Computed values

(As₄S₄)₂(SCl₂) (space group P1); r2SCAN+D4; D_calc: 3.13 g/cm^3; ΔE vs. competing phases: 111 meV/atom
V₂(PO₄)F (space group I4₁/amd); DFT (r2SCAN); net spin moment: 0.00 μB per atom
Lu2InN3 (space group P-3m1); G0W0 with the Wannier-Mott model (from r2SCAN) (remark: with the Wannier-Mott model standing in for that equation, estimated for the indirect exciton, with the direct one at 3.05 eV); calculated optical gap E_opt from G_0W_0 plus the Bethe-Salpeter equation: 2.15 eV
EuB2O4 (space group Aea2); DFT (r2SCAN) (remark: the magnetic order is undecided); maximum local magnetic moment: 6.76 μB; saturation magnetisation μ_0M_s: 0.96 T; energy by which FM order is favored over the best competing order: 0.0 meV per magnetic atom
rutile-type MgH₂; an optimally tuned hybrid (PBE-based); calculated difference between the minimum direct gap and the fundamental gap with the optimally tuned hybrid functional: 1.00 eV; tuned amount of Fock exchange in the short range: 45.3 %; position variance ⟨r²⟩ − ⟨r⟩² of the tuning Wannier function: 1.21 Å²
Ba₂Mn₂CuP₃ (space group P6₃/mmc); DFT (r2SCAN); net spin moment: 0.00 μB per atom
BiI₃ (space group P2₁); DFT (PBE); D_calc: 4.17 g/cm^3; ΔE vs. competing phases: 108 meV/atom; cohesion energy: 1.99 eV/atom; vs experiment: BiI3 (R-3): cohesive energy = 1.62 eV per atom (heats of formation); BiI3 (trigonal, D0_5 type, R-3): density = 5.778 g/cm³
Ba₂TeF₂ (space group I4/mmm); r2SCANh; ΔH_f: -3.41 eV/atom
MoSeCl₃ (space group C2/m); hybrid DFT (HSE06); calculated E_gap: 1.76 eV
RbPdAuS₂ (space group Fddd), no spin; r2SCAN+rVV10; average volume per atom: 24.6 Å^3/atom
Ba₂ReO₄ (space group I4/mmm); DFT (r2SCAN); ΔH_f: -2.49 eV/atom
sulvanite-type Cu₃NbTe₄; hybrid DFT (HSE06); calculated E_gap: 0.45 eV